[r²SCAN] MgZr6N [P-1]: reflectivity at 450 nm = 52 %, reflectivity at 550 nm = 54 %, reflectivity at 633 nm = 56 %, reflectivity at 650 nm = 57 %
[r²SCAN] Au1 Bi1 Ca1 Pd1 [No. 216]: reflectivity at 450 nm = 41 %, reflectivity at 550 nm = 62 %, reflectivity at 633 nm = 64 %, reflectivity at 650 nm = 66 %
[r²SCAN] EuZnGe [P63/mmc]: reflectivity at 450 nm = 42 %, reflectivity at 550 nm = 47 %, reflectivity at 633 nm = 49 %, reflectivity at 650 nm = 50 %
[r²SCAN+rVV10] Ir1 Pt2 S6 [No. 12]: reflectivity at 450 nm = 39 %, reflectivity at 550 nm = 36 %, reflectivity at 633 nm = 36 %, reflectivity at 650 nm = 36 %
[r²SCAN] Ag1 Mg2 Rh1 [No. 123]: reflectivity at 450 nm = 47 %, reflectivity at 550 nm = 58 %, reflectivity at 633 nm = 65 %, reflectivity at 650 nm = 66 %
[r²SCAN] Pd3 Pt4 Ti1 [No. 139]: reflectivity at 450 nm = 64 %, reflectivity at 550 nm = 69 %, reflectivity at 633 nm = 70 %, reflectivity at 650 nm = 71 %
[r²SCAN] LiGdCu2P2 [P-3m1]: reflectivity at 450 nm = 41 %, reflectivity at 550 nm = 44 %, reflectivity at 633 nm = 45 %, reflectivity at 650 nm = 45 %
[r²SCAN] Ag1 Cu4 Y1 [No. 216]: reflectivity at 450 nm = 51 %, reflectivity at 550 nm = 61 %, reflectivity at 633 nm = 58 %, reflectivity at 650 nm = 57 %
[r²SCAN] Ga3 Ru1 Sc1 [No. 221]: reflectivity at 450 nm = 48 %, reflectivity at 550 nm = 55 %, reflectivity at 633 nm = 55 %, reflectivity at 650 nm = 54 %
[r²SCAN] Al4 Au3 Ca2 Ge1 [No. 115]: reflectivity at 450 nm = 53 %, reflectivity at 550 nm = 55 %, reflectivity at 633 nm = 62 %, reflectivity at 650 nm = 63 %
[r²SCAN] Ni1 Pd1 Zr1 [No. 12]: reflectivity at 450 nm = 47 %, reflectivity at 550 nm = 42 %, reflectivity at 633 nm = 42 %, reflectivity at 650 nm = 42 %
[r²SCAN] Ge1 La1 Pd2 Pt1 [No. 107]: reflectivity at 450 nm = 48 %, reflectivity at 550 nm = 50 %, reflectivity at 633 nm = 52 %, reflectivity at 650 nm = 52 %
[r²SCAN+rVV10] As1 P1 Sb2 Th4 [No. 10]: reflectivity at 450 nm = 35 %, reflectivity at 550 nm = 32 %, reflectivity at 633 nm = 27 %, reflectivity at 650 nm = 28 %
[r²SCAN] C1 Sc2 [No. 162]: reflectivity at 450 nm = 34 %, reflectivity at 550 nm = 40 %, reflectivity at 633 nm = 50 %, reflectivity at 650 nm = 51 %
[r²SCAN] Au2 Bi1 Ca3 [No. 164]: reflectivity at 450 nm = 52 %, reflectivity at 550 nm = 49 %, reflectivity at 633 nm = 58 %, reflectivity at 650 nm = 58 %
[r²SCAN] Ga11 Y3 [No. 71]: reflectivity at 450 nm = 65 %, reflectivity at 550 nm = 67 %, reflectivity at 633 nm = 68 %, reflectivity at 650 nm = 68 %